{"formula": "HfZrCN", "sg": "P3m1", "case": "neutral Zr antisite on the Hf site (site 1 of 3), 36-atom supercell, elemental reference states", "xc": "PET-OMAD-S (machine-learned potential)", "E_f [eV]": 0.06}
{"formula": "Cd3Zn5Te8", "sg": "Pmm2", "case": "neutral Te vacancy (site 5 of 6), 32-atom cell, from the pure elements", "xc": "r²SCAN", "E_f [eV]": 2.81}
{"formula": "Co3Ni3Cu", "sg": "P63/m", "case": "neutral Ni-on-Cu antisite, 28-atom cell, from the pure elements", "xc": "GGA-PBEsol", "E_f [eV]": -0.42}
{"formula": "PdCuAl2", "sg": "P4/mmm", "case": "neutral Cu antisite on the Pd site, 32-atom supercell, elemental reference states", "xc": "PET-OMAD-S (machine-learned potential)", "E_f [eV]": 1.50}
{"formula": "Nb2CN", "sg": "P3m1", "case": "neutral vacant C site (site 2 of 2), 32-atom supercell, elemental reference states", "xc": "PET-OMat-S (machine-learned potential)", "E_f [eV]": 0.76}
{"formula": "Ga7P4As2Sb", "sg": "Cm", "case": "neutral vacant P site (site 2 of 4), 42-atom supercell, elemental reference states", "xc": "GGA-PBEsol", "E_f [eV]": 1.78}
{"formula": "RaAs2O6", "sg": "P-31m", "case": "neutral vacant As site, 27-atom supercell, elemental reference states", "xc": "r²SCAN", "E_f [eV]": 11.68}
{"formula": "Sn3Ge2Se10", "sg": "P-3m1", "case": "neutral Ge-on-Se antisite (site 1 of 5), 45-atom cell, from the pure elements", "xc": "LDA", "remark": "doubtful: it includes the strain energy of another functional's geometry", "E_f [eV]": 1.35}
{"formula": "Hf2ZrInC", "sg": "P4/mmm", "case": "neutral H interstitial, 30-atom supercell, elemental reference states", "xc": "r2SCAN+rVV10", "E_f [eV]": -0.18}
{"formula": "Cd2Zn4S3Te3", "sg": "P3m1", "case": "neutral Te vacancy (site 3 of 3), 48-atom cell, from the pure elements", "xc": "PET-MAD-S 1.6 (machine-learned potential)", "E_f [eV]": 3.58}
{"formula": "Y6BS5", "sg": "C2/m", "case": "neutral S interstitial, 36-atom supercell, elemental reference states", "xc": "SevenNet-0 (machine-learned potential)", "E_f [eV]": 0.47}
{"formula": "Sn2Si5Ge7", "sg": "P1", "case": "neutral Si antisite on the Sn site (site 1 of 2), 28-atom supercell, elemental reference states", "xc": "GGA-PBEsol", "E_f [eV]": -0.09}
{"formula": "ZrVTe4", "case": "neutral Te vacancy (next to 1 V and 2 Zr) in a sheet, 36-atom cell, from the pure elements", "xc": "r²SCAN", "E_f [eV]": 1.54}
{"formula": "Ti3N", "sg": "R-3c", "case": "neutral vacant Ti site, in the titanium-rich limit, using a cell of 32 atoms", "xc": "HSE06", "remark": "doubtful: it includes the strain energy of another functional's geometry", "E_f [eV]": 3.86}
{"formula": "YRu2Ga2B", "sg": "P4/mmm", "case": "neutral B-on-Ga antisite, 24-atom cell, from the pure elements", "xc": "OFR2", "remark": "doubtful: it includes the strain energy of another functional's geometry", "E_f [eV]": 1.15}
{"formula": "TiNbCAs", "sg": "P-3m1", "case": "neutral C antisite on the Ti site, 32-atom supercell, elemental reference states", "xc": "optB88-vdW", "remark": "doubtful: it includes the strain energy of another functional's geometry", "E_f [eV]": 7.08}